At the DFT-PBEsol level, the neutral v_{F} defect in YLuF₆ (Fm-3m) (32-site supercell, all Δμ = 0 relative to the elemental phases) shows a formation energy of 6.66 eV.

At the PET-MAD-S 1.6+D3(BJ) (machine-learned potential) level, a freestanding sheet of zinc telluride (ZnTe) (R-3m) (1-layer-thick film) shows a cleavage energy of 0.30 J/m².